With PBEsol on HSE06 geometries, we obtain for a vacancy of As in zinc-blende GaAs (space group F-43m) (charge +2, spin 1/2, about C3v symmetry, nucleus: Ga with 4 As at 2.45 to 2.48 Å, 3.82 Å from the atom with the most spin, mean of 3 alike) (remark: this charge is never the stable one) a net spin on the atom (in its Voronoi cell) of 0.007 electrons.
Calculations on the gas-phase dissociation InMe2Ph⁻ → InMe2⁻ + Ph with ωB97M-V//ωB97X-D3(BJ) (remark: not checked against measurements) yield a dissociation energy at 0 K of 2.44 eV.
Calculations on an N atom (in C6H18HfN3; bonded to 2 C and Hf, and to Mo of the surface; one of 2 alike) of the adsorbed product of the step Hf(NMe2)4 → Hf(NMe2)3* + NMe2* on pristine molybdenum (110) substrate (θ = 0.89 nm⁻²) with RPBE ΔSCF on r²SCAN+rVV10 geometries (remark: not checked against measurements; the product may have lower forms) yield a core-level N 1s binding-energy shift (relative to N bonded to 2 C and Hf in gaseous Hf(NMe2)4, after adding the adsorbate-free surface's work function) of 0.24 eV.
With r²SCAN+rVV10, we obtain for a slab model of the tetragonal ZrO2 (110) surface (P42/nmc, free-standing, 6 cation layers) (indexed to lattice parameters 3.6, 3.6 and 5.2 Å, both faces N-substituted, each with 1 × (2 N for 3 O) per 26 Å² cell) (remark: not checked against measurements; it may have no barrier to the lower form; only metastable) a surface energy (mean of both faces, relative to the crystal and free NH3 and H2O at 0 K) of 5.29 J/m2, an energy relative to the bulk monoclinic (P21/c) phase and free NH3 and H2O at 0 K of 1516.8 meV per cation, an energy change from the bare film (per 3 O replaced by 2 N, taking up NH3 and giving off H2O, negative if favorable) of 5.207 eV, an energy above the lowest structure found for this film of 111 meV per cation, a magnitude of the difference between its faces' vacuum levels of 1.72 eV and a change in ionisation energy from the bare film (from the bulk band edge, mean of both faces) of -0.67 eV.
Calculations on the reaction Rh(acac)3(g) + 9 (CH3)2NNH2(g) → Rh(s) + 9 CH3NCH2(g) + 9 HCN(g) + 6 CO(g) + 39/2 H2(g) (acac: acetylacetonate) with ωB97M-V with measured sublimation enthalpies (remark: this method missed its lab check) yield a reaction enthalpy at 298 K of 18.35 eV.
Calculations on a Ga atom (neighbours O at 1.89, 1.90, 1.93, 1.96 and 1.99 Å; nearest metal Ga at 2.94 Å; 4.72 Å from the defect) at an O vacancy (charge +1; the missing O was bonded to 3 Ga; nearest metals Ga at 1.7 Å, Ga at 1.9 Å, Ga at 2.5 Å, Ga at 3.0 Å and Ga at 3.5 Å) in non-crystalline Ga2O3 with r2SCAN (remark: a learned potential made the glass; this form is never the stable one in HSE06) yield a net s spin on the atom (in its PAW sphere) of 0.003 electrons, a net p spin on the atom (in its PAW sphere) of 0.003 electrons and a net d spin on the atom (in its PAW sphere) of 0.002 electrons.
Calculations on ZrAs (space group Fm-3m) (r2SCAN structure) with PBEsol + Boltzmann transport with a constant mean free path (remark: not checked against measurements; the lattice has imaginary phonons at 295 K in one or more functionals) yield a transverse orbital magnetoresistance Δρ/ρ (averaged over three axes, with field times mean free path at 100 T nm) of 0.46 %, a transverse orbital magnetoresistance Δρ/ρ (averaged over three axes, with field times mean free path at 1000 T nm) of 13 %, a longitudinal orbital magnetoresistance Δρ/ρ (averaged over three axes, with field times mean free path at 100 T nm) of 0.16 % and a longitudinal orbital magnetoresistance Δρ/ρ (averaged over three axes, with field times mean free path at 1000 T nm) of 3.4 %.
With transition-state theory with Eckart tunneling on ωB97M-V//ωB97X-D3(BJ) (ωB97X-V for some structures), we obtain for MoOF4 + NH3 → Mo(NH2)(OH)F4 (addition, gas phase) (remark: not checked against measurements; may be far slower at low pressure) a log10 of the reaction probability per collision (100 °C, high-pressure limit) of -24.9, a log10 of the reaction probability per collision (200 °C, high-pressure limit) of -20.6, a log10 of the reaction probability per collision (300 °C, high-pressure limit) of -17.7 and a log10 of the reaction probability per collision (400 °C, high-pressure limit) of -15.7.